Simulation summary

Formula	System	Method	Remark	Attacked-Zr Bader charge [e]	Partial charge (Bader) on the leaving O [e]	Bader charge on the attacking H atom of the molecule [e]	q_Bader(transferred H) [e]
non-crystalline Zr2Al2O7	reaction Zr-O + H2 → Zr-H + H-O of one molecule with one Zr-O bond, reaction product for a single bond of length 2.23 Å selected for low TS energy, target Zr bound to 7 O, departing O bound to 3 Zr at 87° and 146° from the bond	r2SCAN+rVV10	a learned potential made the glass; other bonds change too	2.56	-1.35	-0.56	0.64